Computed values

| formula | symmetry | system | method | result | expt. |
|---|---|---|---|---|---|
| zinc-blende AlP | F-43m | on the lattice of GaP | HSE06@PBE | calculated lowest direct band-gap energy E_dir 4.320 eV | unstrained AlP (F-43m): smallest direct gap 3.6 eV (298 K) |
| ordered RbIn0.5Al0.5Se2 | #121 | - | PBEsol | bulk modulus B_0 23 GPa | - |
| TiNbGe4 | #22 | at p = 20 GPa | PET-OMAD-S (machine-learned potential) | mean atomic volume 13.9 Å³/atom | - |
| ordered ScGa0.5Al0.5O3 | #187 | - | r2SCAN0 | calculated lowest direct band-gap energy E_dir 6.349 eV | - |
| Sc2S2Se | #119 | at p = 1.5 GPa | PBE0 | calculated band-gap energy 1.92 eV | - |
| CoRu | #67 | - | PBE | mean atomic volume 12.9 Å³/atom | - |
| PbNi3Ti4O12 | #204 | - | PBE+U | magnetic moment 0.30 μB per atom | - |
| InGaSeTe | Fmmm | +2.25% biaxial strain in the (001) plane | RPBE | mean atomic volume 32.5 Å³/atom | - |